First-principles data

| formula | space group | theory | remark | result |
|---|---|---|---|---|
| Zn2 Zr13 (221) | P-1, triclinic | r2SCAN meta-GGA | perhaps lowered by a distortion | specific surface energy 1.68 J m⁻² |
| pyrite-type CdSe2 | - | r2SCAN+rVV10 | - | volumetric mass density 6.14 g/cm³; energy above the convex hull of competing phases 18 meV per atom; cohesive energy 2.71 eV/atom |